{"compound": "Ag6Cu", "space_group": "R-3, #148", "method": "EAM (force field)", "bulk modulus [GPa]": 113}
{"compound": "MgHfPt2Bi2", "space_group": "Fdd2, #43", "system": "Zr_Hf defect, 1 out of 4", "method": "SOGGA", "remark": "doubtful: it includes the strain energy of another functional's geometry", "substitution energy [eV]": -0.21}
{"compound": "CaAu3Zn3", "system": "(0001)-oriented film, ≈10-Å-thick layer, indices in the ordered crystal's lattice basis", "method": "LDA", "calculated band gap [eV]": 0.00}
{"compound": "Ti4TaFe5", "space_group": "P4/mmm, #123", "system": "(110) face, 6.2 Å thin film", "method": "PBEsol", "work function [eV]": 4.58}
{"compound": "InAsS4", "space_group": "I-4, #82", "method": "HSE06", "calculated widest gap near the Fermi level [eV]": 3.078, "calculated gap between filled and empty levels [eV]": 3.078}
{"compound": "V4ZnGeC2", "space_group": "P-6m2, #187", "system": "N_C defect, 1 out of 8", "method": "r2SCAN", "substitution energy [eV]": -1.12}
{"compound": "MgZrPdZn", "space_group": "F-43m, #216", "system": "(110) face, 4.6 Å thin film", "method": "HISS", "work function [eV]": 3.91}
{"compound": "SrCuMnTe3", "space_group": "P21/m, #11", "system": "(010) face, 6.2 Å thin film", "method": "r2SCAN+rVV10", "work function [eV]": 4.16}